First-principles data

L21 AlCo2Ta by vdW-DF-cx -> net magnetic moment μ 0.4 μ_B/atom; vs experiment: saturation moment per atom = 0.375 μB (L2_1)
BiCl6MgRb [P312], at 4.5 GPa by PBEsol -> threshold energy for strong absorption (10 per micrometer) 4.044 eV, R(589 nm) 12.82 %, real part of the complex refractive index at 589 nm 2.115, k (589 nm) 0.000, real part of the complex refractive index at 193 nm 1.447, k (193 nm) 0.709